{"formula": "clean Cu(111)", "case": "ordered monolayer of the phosphonic acid C12H24F3O3P (R-PO(OH)2 → RPO3H* + ½ H2, R = 12,12,12-trifluorododecyl), 4.55 × 10¹⁴ molecules/cm², 1 per cell", "xc": "rev-vdW-DF2", "count of tail torsion angles in the gauche state [per cell]": 0, "average number of bonds formed with the substrate [per molecule]": 2, "mean bond length between adsorbate O and surface Cu [Å]": 2.08}
{"formula": "full-Heusler LiIrGa2", "xc": "TASK", "remark": "not checked against measurements", "ballistic-limit conductance per cross-sectional area, current crossing the (001) plane [×10¹⁵ S/m²]": 0.896, "ballistic-limit conductance per cross-sectional area, current crossing the (110) plane [×10¹⁵ S/m²]": 0.880, "ballistic-limit conductance per cross-sectional area, current crossing the (111) plane [×10¹⁵ S/m²]": 0.888, "⟨G/A⟩ in the ballistic limit, averaged over all plane normals [×10¹⁵ S/m²]": 0.890}
{"formula": "bare Mo(110)", "case": "Cl atom (in AlCl; bonded to Al) of reacted AlCl3 (split into AlCl (on Mo) and 2 × Cl (on Mo)), coverage 0.89 per nm²", "xc": "PBEsol ΔSCF on r²SCAN+rVV10 geometries", "remark": "not checked against measurements; other products may be lower; a charge-transfer final state, so the main line may lie higher", "Cl 2p3/2 XPS chemical shift referenced to Cl bonded to Al in the free AlCl3 molecule after addition of the adsorbate-free surface's work function [eV]": -2.97}
{"formula": "LiZrSe2", "sg": "P-3m1", "case": "cell and coordinates from the r²SCAN meta-GGA", "xc": "LAK", "remark": "the lattice has imaginary phonons at 295 K in one or more functionals", "(ρ₀λ)_a, constant mean free path [×10⁻¹⁶ Ω m²]": 12.6, "(ρ₀λ)_c, constant mean free path [×10⁻¹⁶ Ω m²]": 102, "ρ×λ figure of merit (constant mean free path, from the isotropic average of the conductivity tensor) [×10⁻¹⁶ Ω m²]": 17.8}
{"formula": "vacancy-compensated Mg-doped wurtzite Al0.67Sc0.33N (Mg on 12.5% of cation sites, vacancies on 4.17% of N sites)", "case": "zero external stress, random alloy modelled by one Al26Sc16Mg6N46 SQS, no domain walls", "xc": "HSE", "remark": "not checked against measurements", "C11 [GPa]": 263, "C12 [GPa]": 132, "C13 [GPa]": 117, "C33 [GPa]": 156, "C44 [GPa]": 97}
{"formula": "θ-Al2O3", "case": "magnesium-hydrogen pair (Mg_Al–H_i), energetically preferred configuration in each charge state", "xc": "DD-r²SCAN", "remark": "not checked against measurements", "relaxation volume ΔV_rel of the +1 charge state, Fermi energy at the valence band edge [Å3]": 8.1, "defect relaxation volume in charge state +1 at EF = E_CBM [Å3]": 15.3}
{"formula": "Br-exchanged Si(100)-(2×1):H (one H per dimer atom) with 0.8 H per nm² converted to Br", "case": "cell area 1.18 nm²", "xc": "r²SCAN+rVV10", "remark": "this method missed its lab check on level shifts", "valence band maximum of the slab relative to vacuum [eV]": -5.42, "lowest unoccupied state of the slab, referenced to the vacuum level [eV]": -3.99}
{"formula": "gaseous SiCl3(acac)", "case": "name: (acetylacetonato)trichlorosilane", "xc": "ωB97X-D3(BJ)", "Hirshfeld charge q(Si) [e]": 0.38, "lowest net atomic charge on Cl from Hirshfeld population analysis [e]": -0.22, "most positive Hirshfeld charge on a single Cl atom [e]": -0.14, "Hirshfeld partial charge on the acetylacetonate (acac) group [e]": 0.14}